[r²SCAN+rVV10] NaGaO2 (R-3m), +3% biaxial strain in the (0001) plane: elastic strain energy = 20.55 meV/atom, average in-plane stress (tensile positive) = 10.34 GPa
[r2SCAN] monoclinic LiO (C2/m), -1.2% uniaxial strain along [010]: elastic strain energy = 0.602 meV/atom, axial stress under uniaxial loading (tensile positive) = -1.150 GPa